First-principles data

The Sn_Ge-S_Ge complex in diamond-cubic Ge (total magnetic moment 1 μB for q = +1 and 0 μB for q = 0) was studied in HISS (remark: it has rearranged away from the named sites; one vibration describes it poorly; such values missed their lab check), where its Huang Rhys factor (charge +1, from the geometry of charge 0) equals 43, its effective phonon energy (charge +1, along the +1/0 configuration coordinate) equals 14 meV, its Huang Rhys factor (charge 0, from the geometry of charge +1) equals 16 and its effective phonon energy (charge 0, along the +1/0 configuration coordinate) equals 15 meV.
Within optB88-vdW//rev-vdW-DF2, MoI4 on the Si-terminated (112) surface of tetragonal MoSi2 bearing 6.5 CH3 species per nm² (slab area 1.24 × 10⁻¹⁴ cm² per cell) (remark: the same calculation in rev-vdW-DF2 missed its lab check on clean surfaces; the surface itself rearranges; the layer has a lower arrangement that the search missed; may include a further rebuilding of the surface) is found to have an adsorption energy (negative if bound) of -0.68 eV.